Simulation summary

* NaTcO(PO4) (C2/c, monoclinic): DFT-r2SCAN conduction-band effective mass 9.10 m0
* NiInPuO6 (P-31c, trigonal): r2SCAN+U conduction-band effective mass 4.80 m0
* Fe2OBr2 (Fddd, orthorhombic): r2SCAN+U conduction-band effective mass 1.60 m0
* Sr3SnSe4 (Pmm2, orthorhombic): r2SCAN+rVV10 conduction-band effective mass 0.29 m0